Simulation summary

Q: What does r2SCAN+rVV10 give for C$_{18}$H$_{8}$F$_{16}$I$_{2}$N$_{4}$ in P$\bar{1}$?
A: The n-type DOS effective mass is 6.0 mₑ, the electron effective density of states (Nc) at 300 K is 3.7e+20 cm^-3, the energy separation to the next conduction band is 1.86 eV, the valence band DOS mass is 22 mₑ, the VB effective density of states at 300 K is 2.6e+21 cm^-3 and the ΔE(VB1–VB2) is 0.39 eV.

Task: estimate the r2SCAN+rVV10 result for CsNaRuCl$_{6}$ in C2.
Answer: n-type DOS effective mass 18 mₑ, electron effective density of states (Nc) at 300 K 1.9e+21 cm^-3, separation between the lowest conduction band and the next one of the same spin 0.00 eV, hole mass 9.1 mₑ, valence band DOS mass 7.9 mₑ and VB effective density of states at 300 K 5.6e+20 cm^-3

Task: estimate the r²SCAN result for KNpO$_{3}$ in Pnma.
Answer: n-type DOS effective mass 1.9 mₑ, electron effective density of states (Nc) at 300 K 6.3e+19 cm^-3, separation between the lowest conduction band and the next one of the same spin 0.00 eV, absolute energy difference between the majority- and minority-spin conduction band edges 0.46 eV, hole mass 11 mₑ and valence band DOS mass 11 mₑ

Task: estimate the r²SCAN result for SiO$_{2}$ in C2/m.
Answer: n-type DOS effective mass 0.66 mₑ, electron effective density of states (Nc) at 300 K 1.3e+19 cm^-3, energy separation to the next conduction band 0.74 eV, hole mass 2.6 mₑ, valence band DOS mass 4.9 mₑ and VB effective density of states at 300 K 2.7e+20 cm^-3